Simulation summary

ordered Hf0.5Zr0.5SeTe (Pm, #6), two-dimensional crystal, 1-layer by rev-vdW-DF2 => electronic DOS in a window of about ±0.2 eV centered on the Fermi energy 0.204 states/eV per atom
CuSbPCl (P3m1, #156) by HSEsol => calculated direct band gap 1.397 eV
Mg2CdO3 (P-3m1), (10-10) surface, 10.8 Å film by GGA-PBE => surface energy 2.13 J m-2
NiCoFe2 (I-4m2, #119) by GGA-PBEsol => electronic DOS in a window of about ±0.2 eV centered on the Fermi energy 0.821 states/eV per atom, Fermi-surface average of vF 2.997 10⁵ m/s, spin polarization around the Fermi energy -55.68 %, largest on-site spin moment 2.603 μB
Ga2InAs3(100) (Imm2, #44), film 6.1 angstroms in thickness by DFT-LDA => surface energy 0.77 J m-2
CrMo2(110) (I4/mmm, #139), film 8.7 angstroms in thickness by GGA-PBEsol (remark: doubtful) => surface energy 3.22 J m-2
PtNiGeSi (Pmc21), (010) surface, 5.9 Å film by GGA-PBEsol => mean NN distance 2.323 Å, film thickness (nucleus to nucleus) 4.383 Å, minimum interatomic distance 2.288 Å
SnO2 (Pbca, #61) by r2SCAN meta-GGA (remark: doubtful: it includes the strain energy of another functional's geometry) => ΔEf -1.81 eV atom⁻¹; vs measured: SnO2 (rutile, P42/mnm): formation enthalpy -138.8 kcal/mol, or -2.006 eV/atom